Calculated properties

When Ca2CuGe2 (C2/m) (-0.5% uniaxial strain along [100]) is calculated with PET-OMat-S (machine-learned potential), the volume is 22 Å³ per atom. When PbSi7C3Ge5 (R3m) is calculated with GGA-PBEsol, the density of states within about 0.4 eV of the Fermi level is 0.140 states/eV per atom.